| Compound | Space group | System | Method | Remark | Result | expt. |
|---|---|---|---|---|---|---|
| IrRhPd(10-10) surface | P-3m1 | 7.0 Å film | DFT-PBEsol | - | theoretical energy band gap 0.00 eV | - |
| Hf2CoNi3Si4 | P-4m2 | Bi substituting for Si (next to 2 Co, 2 Ni and 1 Si), 6.25% Bi | DFT-r2SCAN | doubtful | total spin magnetic moment of the cell 4.099 μB | - |
| BaCo<sub>2</sub>N<sub>2</sub> | I4/mcm | C<sub>N</sub> defect, 1 in 12 | SOGGA11 | - | DOS within ~0.4 eV of E<sub>F</sub> 0.358 states/eV per atom | - |
| CaCu<sub>2</sub>Al(10-10) surface | P6<sub>3</sub>/mmc | 10.9 Å film | DFT-r2SCAN | - | surface energy 1.45 J/m² | - |
| BaTiO<sub>3</sub> | C222<sub>1</sub> | Na<sub>Ba</sub> defect (site 2 of 2), 1 in 6 | r2SCANh | doubtful | theoretical width of the largest electronic gap close to E<sub>F</sub> 1.579 eV | BaTiO3 (P4mm): band gap = 3.3 eV (n-type) |
| La<sub>2</sub>Cu<sub>2</sub>Al<sub>5</sub>Ga | Amm2 | - | r2SCAN+D3(BJ)-ATM+SOC | - | E<sub>form</sub> -0.55 eV/atom | - |
| SnTe3 | P4/nmm | (100) surface, 11.0 Å film | DFT-PBEsol | - | work function φ 4.34 eV | - |
| hexagonal U<sub>3</sub>O<sub>8</sub>(10-10) surface | - | 5.9 Å film | DFT-r2SCAN | doubtful: it includes the strain energy of another functional's geometry | surface energy 0.90 J/m² | - |
| Mn<sub>2</sub>PtNi<sub>9</sub> | P-3m1 | - | SevenNet-0 (machine-learned potential) | - | elastic stiffness constant C<sub>44</sub> 49.26 GPa; polycrystalline Poisson's ratio ν (Hill average) 0.362; longitudinal wave velocity of the polycrystalline aggregate 5.242 km s⁻¹; S-wave velocity of the polycrystalline material 2.437 km s⁻¹; Debye temperature from elastic constants 362.5 K | - |
| HfTiMnRh | - | (110) film, about 9 Å thick, with Co for the outermost Mn | HISS | - | DOS within ~0.2 eV of E<sub>F</sub> 0.303 states/eV per atom | - |
| CuZrI<sub>6</sub> | C2 | neutral v<sub>Zr</sub> defect, 32-atom cell | r2SCAN+D3(BJ) | - | mean outward displacement of first-shell atoms from the defect site -0.072 Å; largest displacement of a host atom 1.039 Å | - |
| AlZn<sub>7</sub>S<sub>5</sub>Te<sub>3</sub> | P1 | middle pair | DFT-PBEsol | doubtful: the reference from which the result counts may be unsound | pair interaction energy (negative = attractive) 0.018 eV | - |
| Li<sub>2</sub>TaNbO<sub>6</sub> | P4mm | Mo<sub>Nb</sub> defect, 1 in 4 | DFT-r2SCAN | - | total spin magnetic moment of the cell 1 μB | - |
| Bi<sub>2</sub>Se<sub>2</sub>Te | - | S<sub>Se</sub> defect (3-fold site) in a sheet, 7.14% S | DFT-r2SCAN | doubtful | EA 4.47 eV | - |
| Cd<sub>2</sub>SnBr<sub>6</sub> | C2/m | - | rVV10 | - | arithmetic mean of the Voigt and Reuss shear moduli 8.46 GPa; polycrystalline Young's modulus (Hill) 22.33 GPa; polycrystalline Poisson's ratio ν (Hill average) 0.319 | - |
| Ta6Ru5Rh | - | (100) film, about 12 Å thick ({110} on the underlying tetragonal axes), with Fe for the outermost Ru | DFT-r2SCAN | doubtful | work function φ 4.33 eV | - |